compound  space group  system  experiment  functional  calculated E_gap [eV]
C32H34N2O2S2  P-1, triclinic  at 3 gigapascals  -  SCC-DFTB+LJ (tight binding)  1.10
Sc9Al3N2  P-3m1  at 4 GPa  -  hybrid DFT (HSE06)  0.00
CoLiCl3  Cmc2_1, orthorhombic  FM ordering  -  PBE0  4.35
SnSc4Se3  Cmmm, orthorhombic  -  -  WC  0.00
21H-silicon carbide  P3m1, trigonal  +3% (0001) biaxial strain, out-of-plane dimension fixed  unstrained SiC (6H): band gap = 3.02 eV (at low temperature)  AM05  1.40
Fe3MnGe4  R3, rhombohedral  in the unit cell of MnFe3Si4  -  DFT (PBEsol)  0.00
Pt3MoTi4  P4/mmm, tetragonal  -  -  DFT (LDA)  0.00
Cu2ZnSnS4  Pmn21  -  -  CAM-B3LYP  4.18
PbHgSe2  P-4m2, tetragonal  -  -  hybrid DFT (HSE06)  0.76
ZnSnTe2  P6_3mc, hexagonal  -  -  MVS  0.49
HgZnSe2  P-4m2, tetragonal  -  -  r2SCAN50  3.32
AlIrBaO6  P-31m, trigonal  -  -  DFT (PBEsol)  0.00
AlSI  P21/m  -  -  DFT (r2SCAN)  1.86
C3BrN  P2_1/m, monoclinic  -  -  DD-r2SCANH  6.35
InWCl6  F-43m, cubic  -  -  DFT (LDA)  0.00
MnFeSi2  P21  -  -  DFT (r2SCAN)  0.00